r²SCAN+rVV10 and r²SCAN run on orthorhombic AuYTe2 (Ima2, orthorhombic) (remark: signs depend on the cell's orientation) finished: piezoelectric stress coefficient (e15) = -0.04 C/m², piezoelectric stress coefficient (e24) = -0.01 C/m², piezoelectric stress coefficient (e31) = -0.49 C/m², piezoelectric stress coefficient (e32) = -0.07 C/m², piezoelectric stress coefficient (e33) = -0.12 C/m²
r²SCAN+U run on Ca3Mo2O7 (Cc) finished: mean linear thermal expansion (100 K) = 2.8 ppm/K, mean linear thermal expansion (200 K) = 6.1 ppm/K, mean linear thermal expansion (300 K) = 7.6 ppm/K, mean linear thermal expansion (400 K) = 8.3 ppm/K, mean linear thermal expansion (500 K) = 8.7 ppm/K, mean linear thermal expansion (700 K) = 9.1 ppm/K